Simulation summary

Calculations on the GaCo$_{3}$Ge$_{2}$(0001) surface (space group P6/mmm) (slab: large) with r2SCAN yield a r2SCAN-calculated adsorption energy E$_{ads}$ for COOH of -1.16 eV, a r2SCAN-calculated adsorption energy E$_{ads}$ for HCOO of -1.42 eV and a r2SCAN adsorption energy difference (COOH minus HCOO) of 0.26 eV.

Calculations on the Ag$_{2}$CsSe$_{2}$(001) surface (space group I4/mmm) (slab: large) with r2SCAN yield a r2SCAN-calculated adsorption energy E$_{ads}$ for COOH of -1.08 eV.